## Cu5Ge2S7 (space group C2)
r²SCAN results
heat of formation: -0.43 eV per atom

## Sc2Pt9Bi (space group P4/mmm)
r²SCAN results
heat of formation: -0.76 eV per atom

## Co5FeO12 (cobalt iron oxide) (space group C2/m)
r2SCAN+U+rVV10 results
heat of formation: -0.86 eV per atom

## Ag2IrBr4F2 (space group C2/m)
r2SCAN+rVV10 results
heat of formation: -0.68 eV per atom